Computed values

At the rVV10 level, C4Cl3CoO4Pb in R3 shows a lowest zone-centre optic mode frequency (negative when imaginary) of 49.84 cm^-1.
At the r2SCAN+rVV10 level, triclinic C₁₀H₁₄FeN₄O₁₂ in P1̄ (at 4 GPa) shows a lowest zone-centre optic mode frequency (negative when imaginary) of 70.00 cm^-1.
At the PET-MAD-S 1.6 (machine-learned potential) level, tetragonal RbMgNaTe₂ in I4̄m2 shows a lowest zone-centre optic mode frequency (negative when imaginary) of 42.31 cm^-1.
According to HSE06, tetragonal HfTa₂Zn₃ in P4/mmm has a lowest zone-centre optic mode frequency (negative when imaginary) of 86.14 cm^-1.
At the SevenNet-l3i5 (machine-learned potential) level, tetragonal La₅AuS₈ in I4̄ shows a lowest zone-centre optic mode frequency (negative when imaginary) of -52.57 cm^-1.
According to PET-OMat-S (machine-learned potential), orthorhombic HfFe₂Sn₃ in Cmmm has a lowest zone-centre optic mode frequency (negative when imaginary) of 35.64 cm^-1.
At the PET-OMat-S+D3(BJ) (machine-learned potential) level, C5H8F4N2O in C2/c shows a lowest zone-centre optic mode frequency (negative when imaginary) of 42.85 cm^-1.
At the PET-OMat-S (machine-learned potential) level, trigonal HfMoSiC₃ in P3m1 shows a lowest zone-centre optic mode frequency (negative when imaginary) of 45.40 cm^-1.
At the LDA level, tetragonal Sc₂CoGa in P4/mmm shows a lowest zone-centre optic mode frequency (negative when imaginary) of 130.9 cm^-1.
According to PBEsol, tetragonal Zr₈V in I4/mmm (remark: not the ground state; doubtful) has a lowest zone-centre optic mode frequency (negative when imaginary) of -28.89 cm^-1.
According to MEAM (force field), Mn4Co3Ni in P4/mmm has a lowest zone-centre optic mode frequency (negative when imaginary) of 97.80 cm^-1.
According to GFN1-xTB (tight binding), tetragonal In₈P₇Sb in P4̄m2 has a lowest zone-centre optic mode frequency (negative when imaginary) of 29.06 cm^-1.
According to r2SCAN+rVV10, monoclinic C₁₄H₂₄N₂NiO₁₅P₄ in C2/c (at 0.5 GPa) has a lowest zone-centre optic mode frequency (negative when imaginary) of 48.39 cm^-1.
At the PBEsol level, orthorhombic Ti₃SiO in Cmcm shows a lowest zone-centre optic mode frequency (negative when imaginary) of 171.3 cm^-1.
According to MACE-MPA-0 (machine-learned potential), monoclinic K₂OsO₂F₄ in C2/m has a lowest zone-centre optic mode frequency (negative when imaginary) of 43.35 cm^-1.
At the MACE-MPA-0 (machine-learned potential) level, orthorhombic CoCuAl in Imma shows a lowest zone-centre optic mode frequency (negative when imaginary) of -69.08 cm^-1.